Computed values

r²SCAN gives a Ga atom (with a share of the trapped electrons; neighbours O at 1.87, 1.92 and 1.98 Å; nearest metal Ga at 2.45 Å; 1.82 Å from the defect) at an O vacancy holding one H (charge -1; as H on metal; the missing O was bonded to 3 Ga; nearest metals Ga at 1.7 Å, Ga at 1.8 Å, Ga at 2.2 Å, Zn at 2.9 Å and Ga at 3.1 Å) in a-GaZnO (Ga:Zn = 2:1) (remark: a learned potential made the glass; metals trap two of the electrons) a gain of s electrons in the atom's sphere (relative to the same atom without the defect) of 0.12.
r²SCAN predicts that a Zn atom (with a share of the trapped electrons; neighbours O at 1.94, 1.99 and 2.09 Å; nearest metal Ga at 2.45 Å; 1.84 Å from the defect) at an O vacancy (charge 0; the missing O was bonded to 1 In, 1 Ga and 1 Zn; nearest metals Ga at 1.7 Å, Zn at 1.8 Å, Zn at 2.6 Å, In at 2.9 Å and Ga at 3.7 Å) in amorphous phase of In-Ga-Zn-O with 2:1:2 cation stoichiometry (remark: a learned potential made the glass) has a gain of s electrons in the atom's sphere (relative to the same atom without the defect) of 0.07.
r²SCAN gives a Ga atom (with a share of the trapped electrons; neighbours O at 1.85, 1.87 and 1.91 Å; nearest metal In at 2.68 Å; 3.06 Å from the defect) at an O vacancy holding one H (charge -1; as H on metal; the missing O was bonded to 1 In, 2 Ga and 1 Zn; nearest metals Zn at 1.9 Å, Ga at 1.9 Å, In at 2.5 Å, Ga at 2.9 Å and Ga at 3.1 Å) in a-InGaZnO₄ (remark: a learned potential made the glass; it may ionize in a larger cell; metals trap two of the electrons, and in HSE06 such forms are almost never as stable as charge +1; includes a lasting rearrangement of the glass) a gain of s electrons in the atom's sphere (relative to the same atom without the defect) of 0.08.
r²SCAN predicts that a Ga atom (with a share of the trapped electrons; neighbours O at 1.91, 1.91 and 1.98 Å; nearest metal In at 2.68 Å; 2.96 Å from the defect) at interstitial H (charge -1; as a hydroxyl; nearest metals Ga at 2.4 Å, Zn at 2.4 Å, In at 2.7 Å, Ga at 3.0 Å and Ga at 3.0 Å) in amorphous In-Ga-Zn oxide (In:Ga:Zn = 1:3:2) (remark: a learned potential made the glass; metals trap two of the electrons, and in HSE06 such forms are almost never as stable as charge +1) has a gain of s electrons in the atom's sphere (relative to the same atom without the defect) of 0.13.
r²SCAN gives an In atom (with a share of the trapped electrons; neighbours O at 2.09, 2.15, 2.16 and 2.45 Å; nearest metal Ga at 2.54 Å; 2.69 Å from the defect) at an O vacancy holding one H (charge -1; as H on metal; the missing O was bonded to 3 In and 1 Ga; nearest metals Ga at 1.8 Å, In at 2.2 Å, In at 2.4 Å, In at 2.7 Å and Ga at 2.8 Å) in a-InGaO (In:Ga = 1:2) (remark: a learned potential made the glass; metals trap two of the electrons, and in HSE06 such forms are almost never as stable as charge +1; includes a lasting rearrangement of the glass) a gain of s electrons in the atom's sphere (relative to the same atom without the defect) of 0.19.
r²SCAN gives a Ga atom (with a share of the trapped electrons; neighbours O at 1.83, 1.90 and 1.91 Å; nearest metal Ga at 2.48 Å; 1.43 Å from the defect) at an O vacancy (charge 0; the missing O was bonded to 3 Ga; nearest metals Ga at 1.4 Å, Ga at 1.7 Å, Ga at 2.4 Å, Zn at 3.4 Å and Zn at 3.7 Å) in a-GaZnO (Ga:Zn = 1:2) (remark: a learned potential made the glass; includes a lasting rearrangement of the glass) a gain of s electrons in the atom's sphere (relative to the same atom without the defect) of 0.08.
r²SCAN predicts that an In atom (with a share of the trapped electrons; neighbours O at 2.23, 2.29, 2.30 and 2.39 Å; nearest metal In at 3.07 Å; 1.78 Å from the defect) at an O vacancy with one H 2.2 Å away (charge -1; as H on metal; the missing O was bonded to 4 In; the metals nearest to the vacant site are In at 1.8 Å, In at 2.0 Å, In at 2.4 Å, In at 2.6 Å and In at 3.7 Å) in amorphous In-Ga-Zn oxide (In:Ga:Zn = 3:1:1) (remark: a learned potential made the glass; it may ionize in a larger cell; metals trap two of the electrons, and in HSE06 such forms are almost never as stable as charge +1) has a gain of s electrons in the atom's sphere (relative to the same atom without the defect) of 0.16.
r²SCAN predicts that an In atom (with a share of the trapped electrons; neighbours O at 2.15, 2.17, 2.21 and 2.27 Å; nearest metal In at 3.02 Å; 1.74 Å from the defect) at an O vacancy holding one H (charge -1; as H on metal; the missing O was bonded to 4 In; nearest metals In at 1.7 Å, In at 2.3 Å, In at 2.4 Å, In at 2.7 Å and In at 3.2 Å) in a-InGaO (In:Ga = 3:1) (remark: a learned potential made the glass; it may ionize in a larger cell; metals trap two of the electrons, and in HSE06 such forms are almost never as stable as charge +1) has a gain of s electrons in the atom's sphere (relative to the same atom without the defect) of 0.11.
r²SCAN predicts that an In atom (with a share of the trapped electrons; neighbours O at 2.14, 2.15 and 2.21 Å; nearest metal Zn at 2.75 Å; 3.14 Å from the defect) at interstitial H (charge -1; as a hydroxyl; nearest metals Zn at 2.5 Å, Zn at 2.7 Å, In at 2.8 Å, In at 2.8 Å and In at 3.0 Å) in amorphous In-Zn oxide (In:Zn = 1:1) (remark: a learned potential made the glass; it may ionize in a larger cell; metals trap two of the electrons, and in HSE06 such forms are almost never as stable as charge +1) has a gain of s electrons in the atom's sphere (relative to the same atom without the defect) of 0.13.
r²SCAN gives a Ga atom (with a share of the trapped electrons; neighbours O at 1.91, 1.93, 1.93 and 2.32 Å; nearest metal Ga at 2.59 Å; 1.78 Å from the defect) at an O vacancy (charge 0; the missing O was bonded to 3 Ga and 1 Zn; nearest metals Ga at 1.4 Å, Ga at 1.8 Å, Ga at 2.4 Å, Zn at 2.5 Å and Ga at 3.7 Å) in amorphous phase of In-Ga-Zn-O with 1:4:1 cation stoichiometry (remark: a learned potential made the glass) a gain of s electrons in the atom's sphere (relative to the same atom without the defect) of 0.08.
r²SCAN gives an In atom (with a share of the trapped electrons; neighbours O at 2.17, 2.21, 2.23 and 2.28 Å; nearest metal In at 2.85 Å; 1.71 Å from the defect) at an O vacancy (charge 0; the missing O was bonded to 3 In and 1 Ga; nearest metals In at 1.7 Å, In at 2.3 Å, Ga at 2.5 Å, Ga at 2.8 Å and In at 2.8 Å) in amorphous In-Ga-Zn oxide (In:Ga:Zn = 2:3:1) (remark: a learned potential made the glass) a gain of s electrons in the atom's sphere (relative to the same atom without the defect) of 0.16.
r²SCAN predicts that a Ga atom (with a share of the trapped electrons; neighbours O at 1.84, 1.93 and 2.10 Å; nearest metal Ga at 2.49 Å; 1.67 Å from the defect) at an O vacancy (charge 0; the missing O was bonded to 3 Ga; nearest metals Ga at 1.2 Å, Ga at 1.7 Å, Ga at 2.6 Å, Ga at 3.1 Å and Ga at 3.1 Å) in a-GaZnO (Ga:Zn = 5:1) (remark: a learned potential made the glass; includes a lasting rearrangement of the glass) has a gain of s electrons in the atom's sphere (relative to the same atom without the defect) of 0.12.